According to r²SCAN+rVV10//rev-vdW-DF2, MoO2Br2* → MoO2Br* + Br* on O-precovered, Si-terminated tetragonal MoSi2(112) (12.1 O/nm²) (1.24 nm² of surface per periodic cell) (remark: the same calculation in rev-vdW-DF2 missed its lab check on clean surfaces' barriers; the layer has a lower arrangement that the search missed; the surface itself rearranges; the layer rearranges into a higher form than its reference, and a lower one may exist; may include a further rebuilding of the surface) has a TS energy vs. gas-phase reactant of -0.24 eV.

According to LAK on r²SCAN geometries, a Zn atom (neighbours O at 1.95, 1.97 and 2.03 Å; H at 1.61 Å; nearest metal Zn at 2.80 Å; 1.61 Å from the defect) at interstitial H (charge -1; as H on metal; nearest metals Zn at 1.6 Å, Zn at 1.9 Å, In at 2.5 Å, Zn at 2.7 Å and In at 2.8 Å) in amorphous InGaZnO4 (cooled at 3 K/ps) (remark: such values missed their lab check; a learned potential made the glass; usually not the lowest form at this charge; includes a lasting rearrangement of the glass) has a QCC C_Q for Zn-67 of -6.4 MHz and an electric field gradient asymmetry parameter of 0.53.

At the rev-vdW-DF2//r²SCAN+rVV10 level, an inhibitor layer of (dimethylamino)trimethylsilane (bound by SiMe3(NMe2) + H* → SiC3H9* + C2H7N) on hydroxylated wurtzite ZnO(0001) (5.6 bridging OH/nm²) (cell footprint 1.44 nm²) (remark: r2SCAN+rVV10 missed its lab check on layers' densities and losses; this layer may not form) shows a stepwise reaction energy per added molecule for a coverage increase from 0 to 0.7 molecules/nm² of -0.89 eV, a stepwise reaction energy per added molecule for a coverage increase from 0.7 to 1.4 molecules/nm² of -0.93 eV, a stepwise reaction energy per added molecule for a coverage increase from 1.4 to 2.1 molecules/nm² of -1.01 eV, a stepwise reaction energy per added molecule for a coverage increase from 2.1 to 2.8 molecules/nm² of -1.08 eV and a stepwise reaction energy per added molecule for a coverage increase from 2.8 to 3.5 molecules/nm² of 0.91 eV.

At the r²SCAN molecular dynamics level, the recoil ejection of Cl from the surface of Si(100)-(2×1), with one Cl on each dimer atom (kick 25° from the outward normal at a random open azimuth to the Cl atom, which has 1 Cl-Si bond to the surface and is outermost, 1.18 nm² cell at 0 K, one trajectory after a recoil of 5.119 eV) shows a maximum attractive force on the departing Cl atom of 2.63 eV/Å, a chlorine height increase Δh at peak force of 0.46 Å, an ejection angle from the surface normal as the Cl clears the surface of 28 °, a lateral KE of the ejected Cl as it comes clear of 0.13 eV, a substrate kinetic energy as the chlorine atom escapes from the surface of 0.32 eV and a maximum slab-atom displacement d_max as the Cl clears the surface of 0.28 Å.

At the r2SCAN level, the recoil ejection of GeCl from the surface of (100) face of Si0.5Ge0.5 with a dimer reconstruction of 2×1 periodicity and one chemisorbed chlorine per dimer atom (kick 25° from the outward normal at a random open azimuth to the group GeCl as a whole, which has 2 Ge-Ge and 1 Ge-Si bonds to the surface and whose Ge lies 2.05 Å below the highest atom, 1.22 nm² cell at 0 K) shows a mean length of its Ge-Ge bonds to the surface (before the kick) of 2.45 Å, a pre-kick Ge-Si surface-attachment bond length of 2.47 Å, a Ge-Cl bond length within the group (before the kick) of 2.17 Å and a net Bader charge on the group before the kick of -0.11 e.

According to transition-state theory on ωB97M-V//r²SCAN+rVV10, the reaction [C4H7O2]* + HfCp(NMe2)3 → NMe2* + [C4H7O2]Hf(C5H5)(NMe2)2 (HfCp(NMe2)3 = (cyclopentadienyl)tris(dimethylamido)hafnium) at a full inhibitor layer of butanoic acid (bound by nPrCOOH + OH* → C4H7O2* + H2O; 3.4 per nm²) on amorphous SiO2 with 4.1 OH per nm² (1.45 nm² cell, gas at 10 Pa) (remark: not checked against measurements; from a constrained structure, not a true saddle; one patch of a glass that a learned potential made; the slab has a lower form; with estimated vibrations) has a log10 of the net rate per site in s⁻¹ at 150 °C, ignoring competing reactions of -18.1, a log10 of the net rate per site in s⁻¹ at 250 °C, ignoring competing reactions of -15.6 and a log10 of the net rate per site in s⁻¹ at 350 °C, ignoring competing reactions of -13.9.

According to HSE06 ΔSCF on r²SCAN geometries, a Ti substitutional on Ga in CuAu-I ordered In0.5Ga0.5As (In and Ga in alternate (001) planes (the real alloy is mostly random), charge +1, atom: As with 1 Ti at 2.48 Å, 1 Ga at 2.51 Å and 2 In at 2.67 Å, 2.5 Å from the defect) (remark: such values missed their lab check; one k-point can split like atoms by about 0.3 eV) has an As 3d core-level binding energy shift from the defect-free crystal of 0.15 eV.

According to rev-vdW-DF2//r²SCAN+rVV10, the removal of one surface atom as HfBr4(g) on initially bare monoclinic HfO2(-111), after replacing 3.1 O per nm² by 2 Br each (1.31 nm² cell) (remark: not checked against measurements; an upper bound) has a removal energy of the most easily removed site found, with surface species providing any ligands of 5.13 eV.

At the r²SCAN on r²SCAN+rVV10 geometries level, an I atom (in a molecule with no bond to the surface; accepting 2 H bonds from O) of intact adsorbed SiH2I2 on Al2O3 (amorphous, 7.2 surface OH per nm²) (adsorbate coverage of 0.90 per nm²) (remark: one small patch, and a learned potential made the glass; the surface is metastable, as it has a lower form; partly dissociated, with a bond stretched by over 18%; a bond of the surface opens) shows a ground-state Bader charge of I of -0.64 e, an atoms-in-molecules (AIM) charge on I with the core vacancy present and its charge counted of 0.07 e and a Bader electrons gained by the adsorbate upon core-hole creation (overestimates the charge transfer) of 0.16.

At the r²SCAN + Landauer transport level, oxygen interstitial in an asymmetric Σ27 CSL boundary of fcc copper, misorientation angle 35.4°, boundary planes (1 -4 1)/(-11 -4 5) (stability rank 12 (of 91 sites, from the most stable down) by ML interatomic potential, 1.23 solute atoms per nm² of area) (remark: this method missed its lab check on pure metals' clean boundaries; the solute changed the boundary's structure) shows an impurity-induced excess boundary resistance (resistance × area) of 0.129 fΩ m², a specific resistance (resistance × area) of 0.296 fΩ m², a mean electron reflectance of 25.1 % and a Landauer conductance divided by cross-sectional area of 0.8469 ×10¹⁵ S/m².

At the r2SCAN level, an O atom (bonded to 1 In, 1 Ga and 1 Zn; 2.71 Å from the defect) at an O vacancy holding one H (charge +1; as H on metal; the missing O was bonded to 2 Ga and 1 Zn; nearest metals Ga at 1.8 Å, Zn at 1.9 Å, Ga at 2.6 Å, Ga at 2.7 Å and Ga at 3.7 Å) in In-Ga-Zn oxide (amorphous, 2:1:1 metal atomic ratio) (remark: such values missed their lab check; a learned potential made the glass) shows a ¹⁷O quadrupolar coupling constant C_Q of 5.11 MHz and an electric field gradient asymmetry parameter of 0.22.

At the r2SCAN level, an As vacancy in zincblende GaAs (F-43m) (spin magnetic moments of 0 and 1 μB in charge states +3 and +2, respectively) (remark: one charge is never the lowest (negative U); one charge would lose its carrier to a band; this method missed its lab check) shows an E(+2/+3) - E_VBM of -0.04 eV and an E_CBM - E(+2/+3) of 1.00 eV.

According to r²SCAN+rVV10//rev-vdW-DF2, the reaction CH3NC(CH2)NCH3* + O* → CH3NC(CH2)NCH2* + OH* on the Ru(10-11) surface (remark: not checked against measurements) has a ΔE_rxn (species adsorbed separately) of 0.34 eV.

According to r²SCAN+rVV10, a (001)-cut slab of alpha-PbO2-type GeO2 (Pbcn) with 3 cationic layers and vacuum on both sides (indices based on a 4.3 × 5.3 × 4.8 Å unit cell, bare surfaces) (remark: not checked against measurements; it may have no barrier to the lower form; only metastable) has a separation of cation layers 1 and 2 (layer 1 outermost, mean of the two faces) of 2.439 Å.

According to harmonic transition-state theory on optB88-vdW//rev-vdW-DF2, Al–F scission (Al(CH3CH(CH2)CH3)F2* → Al(CH3CH(CH2)CH3)F* + F*) on the Al termination of γ-TiAl(110) (remark: the same calculation in rev-vdW-DF2 missed its lab check on barriers) has a log10 of the forward rate constant in s⁻¹ at 200 °C of 6.5, a log10 of the forward rate constant in s⁻¹ at 300 °C of 7.7, a log10 of the forward rate constant in s⁻¹ at 400 °C of 8.5, a log₁₀(k_−1/s⁻¹), reverse step, per site with θ = 1 for each reacting adsorbate, T = 300 °C of 11.1 and a base-10 logarithm of the reactive sticking coefficient at 300 °C of 0.0.

At the unimolecular rate theory on r²SCAN-D4//PBE0-D3(BJ) level, gaseous RuCp2 (10 Pa in N2 diluent (100 Pa)) (remark: the same calculation in ωB97M-V missed its lab check on main-group rates) shows a decadic logarithm of the maximum total rate coefficient for single-step unimolecular decomposition in s⁻¹ at 100 °C of -45.7, a decadic logarithm of the maximum total rate coefficient for single-step unimolecular decomposition in s⁻¹ at 200 °C of -32.2, a decadic logarithm of the maximum total rate coefficient for single-step unimolecular decomposition in s⁻¹ at 300 °C of -23.3 and a decadic logarithm of the maximum total rate coefficient for single-step unimolecular decomposition in s⁻¹ at 400 °C of -17.1.